Calculated properties

When gaseous Ge(OH)(Me-amd) (name: (N,N'-dimethylacetamidinato)(hydroxo)germanium) is calculated with G0W0@ωB97X-D3(BJ)//ωB97X-D3(BJ), the electron binding energy of occupied level 1, numbered downward from the highest with degenerate levels taken together is 8.4 eV, the electron binding energy of occupied level 2, numbered downward from the highest with degenerate levels taken together is 8.5 eV, the electron binding energy of occupied level 3, numbered downward from the highest with degenerate levels taken together is 10.4 eV, the electron binding energy of occupied level 4, numbered downward from the highest with degenerate levels taken together is 10.7 eV, the electron binding energy of occupied level 5, numbered downward from the highest with degenerate levels taken together is 11.8 eV and the electron binding energy of occupied level 6, numbered downward from the highest with degenerate levels taken together is 12.3 eV.